With r²SCAN, we obtain for the V-Mo-Fe compound V₂MoFe (space group P4/mmm) a density of states within about 0.4 eV of the Fermi level of 0.712 states/eV per atom.
With OFR2, we obtain for Pt at the Pd position (next to 4 Ag and 8 Pd) in Hf-Pd-Ag compound HfPd₆Ag (space group P4/mmm) (1 in every 24 substituted) a density of states within about 0.4 eV of the Fermi level of 0.779 states/eV per atom.
With r2SCAN+D3(BJ)-ATM, we obtain for MgZn2-type Ag₂K a density of states within about 0.4 eV of the Fermi level of 0.259 states/eV per atom.
With r²SCAN, we obtain for the Ir-Cu-Al-Ga compound Ir₆Cu₆Al₁₁Ga (space group P1) (middle pair) a density of states within about 0.4 eV of the Fermi level of 0.087 states/eV per atom.
With r2SCAN+D3(BJ), we obtain for W₃Ta₂S₈Se₂ (space group P1) a density of states within about 0.4 eV of the Fermi level of 0.219 states/eV per atom.
With vdW-DF2, we obtain for the V-Cr-Fe compound V₄CrFe₃ (space group P4/mmm) a density of states within about 0.4 eV of the Fermi level of 1.212 states/eV per atom, a spin polarisation near the Fermi level of 33.25 % and a largest spin moment on one atom of 1.207 μB.
With BEEF-vdW, we obtain for Ga substituting for Al (site 1 of 3) in TiAl5 (space group C2/m) (1 in 30) a density of states within about 0.4 eV of the Fermi level of 0.637 states/eV per atom.
With PBEsol, we obtain for Si at the Al position (site 4 of 4) in Ir-Cu-Al compound IrCu₂Al₉ (space group P4/mmm) (1 in every 36 substituted) a density of states within about 0.4 eV of the Fermi level of 0.348 states/eV per atom.
With r²SCAN, we obtain for a neutral Pd vacancy defect (site 4 of 5) in Mg-Mn-Pd compound MgMnPd₁₄ (space group P4/mmm) (supercell of 32 atoms) a density of states within about 0.4 eV of the Fermi level of 1.074 states/eV per atom, a spin polarisation near the Fermi level of -10.15 % and a largest spin moment on one atom of 4.299 μB.
With r²SCAN, we obtain for the Ti-Pt compound Ti₅Pt₃ (space group Cmmm) a density of states within about 0.4 eV of the Fermi level of 1.155 states/eV per atom.
With r²SCAN, we obtain for the Fe-Pt-Ni compound Fe₄Pt₃Ni₇ (space group P4/mmm) a density of states within about 0.4 eV of the Fermi level of 0.861 states/eV per atom, a spin polarisation near the Fermi level of -58.66 % and a largest spin moment on one atom of 2.976 μB.
With r²SCAN, we obtain for a neutral Pd vacancy defect in Pt-Pd compound Pt₅Pd₃ (space group R3̄m) (supercell of 32 atoms) a density of states within about 0.4 eV of the Fermi level of 1.481 states/eV per atom.